First-principles data

Within PBEsol on HSE06 geometries, a silicon-on-carbon antisite next to hydrogen at an interstitial site in 4H-silicon carbide (4H phase, S = 1/2 center at the C h site, net charge 0 e, local symmetry close to Cs) (remark: this charge is never the stable one) is found to have a total spin population on the C atoms of 0.25 electrons, a total spin population on the H atoms of 0.23 electrons and a total spin population on the Si atoms of 0.52 electrons.
Y on Al's site in α-Al2O3 (space group R-3c) (neutral) was studied in DFT-HSE06, where its on-site force constant of Y along the softest direction equals 17.5 eV/Å², its Y self-force constant in the principal direction of intermediate stiffness equals 32.5 eV/Å² and its maximum principal value of the onsite force-constant tensor Φ_ii of the yttrium atom equals 32.5 eV/Å².
Ce-doped polar orthorhombic ZrO₂ (Pca2₁) with Ce on 18.8% of cation sites (zero external stress, random alloy modelled by one Zr₂₆Ce₆O₆₄ SQS) was studied in r2SCAN+rVV10 (remark: not checked against measurements), where its direction-averaged optical permittivity equals 5.41.
a surface Si vacancy on Si-terminated HfSi₂(021) (C49 structure) (ideal bulk-truncated surface) was studied in DFT-r2SCAN (remark: this method missed its lab check on pure metals' adatoms; another, rearranged cut of this plane is lower; this ideal face wouldn't be stable in equilibrium), where its migration barrier parallel to [100] equals 1.02 eV, its activation energy for diffusion along [100] (formation + migration), stoichiometric crystal at 300 °C equals 1.56 eV, its transition-state energy above the lowest-lying metastable state on the migration path along [100] equals 0.76 eV, its migration energy perpendicular to [100] equals 1.77 eV and its Q_⊥ (E_f + E_m) for diffusion perpendicular to [100], stoichiometric crystal at 300 °C equals 2.31 eV.
4H-SiC (P63mc) with B on 0.781% of the C sites (3.8×10²⁰ cm⁻³) (periodic array of neutral dopants, site beside 4 Si (quasi-cubic), at the undoped r2SCAN lattice, site symmetry 3m) was studied in DFT-r2SCAN (remark: not checked against measurements; another form is close in energy, and other methods may prefer it), where its mean lattice strain Δa/a on cell relaxation equals 0.061 %, its relative c-axis expansion expected on cell optimization equals 0.096 %, its fractional change in lattice spacing normal to c if the supercell were relaxed equals 0.044 %, its relative change in lattice parameter per unit dopant concentration equals 1.62 Å^3 and its theoretical ΔE_g from dopant-induced strain only equals -0.003 eV.
Within LAK on r2SCAN geometries, a Zn atom (bonded to 4 O; 3.85 Å from the defect) at an O vacancy (charge +2; the missing O was bonded to 1 In, 1 Ga and 2 Zn; nearest metals Zn at 2.1 Å, Zn at 2.1 Å, In at 2.4 Å, Ga at 2.6 Å and In at 3.0 Å) in amorphous In-Ga-Zn oxide (In:Ga:Zn = 2:1:3) (remark: such values missed their lab check; a learned potential made the glass) is found to have a C_Q(⁶⁷Zn) of 9.1 MHz.
the reaction CH3N(CH3)CHC(CH3)O* → CH3N(CH)CH3* + CH3CO* on Ni-terminated δ-Ni2Si(100) (axes b < a < c) was studied in harmonic transition-state theory on rev-vdW-DF2 (remark: this method missed its lab check on barriers), where its log10(k_f/s⁻¹) at 200 °C equals 1.7, its log10(k_f/s⁻¹) at 300 °C equals 4.0, its log10(k_f/s⁻¹) at 400 °C equals 5.6 and its log₁₀(k_−1/s⁻¹), reverse step, per site with θ = 1 for each reacting adsorbate, T = 300 °C equals 5.5.
The reaction [C2H3O2]* + AlMe2(OiPr) → Me* + [C2H3O2]AlMe(OiPr)* (AlMe2(OiPr) = isopropoxodimethylaluminium) at a full inhibitor layer of acetic acid (bound by AcOH → C2H3O2* + ½ H2; 7.4 per nm²), less one molecule per cell, on bare tungsten(110) (surface cell area 1.48 nm²) was studied in r2SCAN+rVV10 (remark: not checked against measurements), where its apparent barrier (transition state vs. separated reactants) equals 1.63 eV, its energy barrier with respect to the adsorbed state equals 2.09 eV and its reaction energy with the products still adsorbed, referenced to the separated reactants equals 0.86 eV.
An O atom (bonded to 4 Zn; 3.88 Å from the defect) at interstitial H (charge +1; as a hydroxyl; nearest metals Ga at 2.4 Å, Zn at 2.5 Å, Zn at 2.5 Å, Zn at 2.6 Å and Zn at 2.8 Å) in amorphous Ga-Zn oxide (Ga:Zn = 1:2) was studied in LAK on r2SCAN geometries (remark: such values missed their lab check; a learned potential made the glass; includes a lasting rearrangement of the glass), where its nuclear quadrupole coupling constant C_Q of ¹⁷O equals -1.84 MHz.
Within scalar-relativistic r2SCAN, a pair of neutral Mn atoms in vacuum (lowest electronic state found, interaction energy divided by the bare nuclear Coulomb repulsion) (remark: not checked against measurements) is found to have a screening function Φ(R = 1.1 Å) of 0.00357, a screening function Φ(R = 1.2 Å) of 0.00209, a screening function Φ(R = 1.3 Å) of 0.00121, a screening function Φ(R = 1.4 Å) of 0.000743, a screening function Φ(R = 1.5 Å) of 0.000538 and a screening function Φ(R = 1.6 Å) of 0.000475.
adsorbed N₂ on Mo(110) with preadsorbed O at 10.7 atoms/nm² (supercell area of 1.12 nm²) was studied in r2SCAN+rVV10//rev-vdW-DF2 (remark: the same calculation in rev-vdW-DF2 missed its lab check on clean surfaces; the layer has a lower arrangement that the search missed), where its adsorption energy (negative values indicate binding) equals -0.72 eV and its ΔΔE_ads vs. clean surface (positive = weaker binding) equals 1.08 eV.
the reaction cyclo[C(CH3)(O)CHCHCHCH]* → CH3C(O)CHCHCHCH* on Ru(0001) was studied in rev-vdW-DF2, where its breaking C–C bond length in the transition state equals 1.97 Å, its magnitude of the imaginary vibrational wavenumber at the saddle point, slab kept rigid equals 326 cm-1, its q_ads(TS), net Bader charge equals -0.87 e and its ZPE correction to the forward barrier equals -0.07 eV.
One H2O molecule in amorphous C₉₆H₅₄ (a-C:H, [H] = 36 at.%) (bottleneck in one glass model, ring made of 24 carbon atoms, centred 1.65 Å from the nearest unperturbed host atom, closest guest–host contact H–C at 1.77 Å) was studied in transition-state theory on r2SCAN+rVV10 (remark: not checked against measurements; the glass is a bond-switching model; may hold only below about 10^3 Pa; for the intact gas, which may also react with the glass; uncertain by an order of magnitude or more; a real film may be far more permeable), where its decimal logarithm of the permeability P (mol m⁻¹ s⁻¹ Pa⁻¹) of that simulation cell in the dilute-gas limit at 25 °C equals -26.5.
A substitutional phosphorus impurity at the beryllium site in wurtzite beryllium oxide was studied in DFT-r2SCAN, where its unpaired-spin count for q = +3 equals 0.0, its unpaired-spin count for q = +1 equals 0.0, its unpaired-spin count for q = 0 equals 1, its unpaired-spin count for q = -1 equals 0.0, its unpaired-spin count for q = -2 equals 1 and its unpaired-spin count for q = -3 equals 0.0.
Within optB88-vdW//rev-vdW-DF2, cyclo[C(CHCH)CCHCHCH]* + O* → cyclo[C(CCH)CCHCHCH]* + OH* on Ir(211) (remark: the same calculation in rev-vdW-DF2 missed its lab check) is found to have a reaction barrier referenced to the separately adsorbed reactants of 1.93 eV.
Within transition-state theory on r2SCAN+rVV10 (no better than guessing on published processes), the initial uptake of tricarbonyl(trimethylenemethane)ruthenium after the inhibitor acetic acid (100 Pa; a layer with a one-molecule gap in each cell wherever it stays) on clean Ru(0001) slab versus a β-Si₃N₄(0001) slab with mixed termination (6.0 OH + 6.0 NH per nm²) (precursor gas at 10 Pa) (remark: this method missed its lab check on sticking probabilities; first steps on ideal surfaces, not a film's selectivity; the slab has a lower form; this approach missed its lab check on selectivity; uptake on Ru(0001) is rough; uptake on hydroxylated Si3N4 may be too low) is found to have a log10 of the uptake rate ratio, Ru(0001) versus hydroxyl-terminated Si₃N₄, 150 °C of -8.2 and a log10 of the uptake rate ratio, Ru(0001) versus hydroxyl-terminated Si₃N₄, 250 °C of -5.8.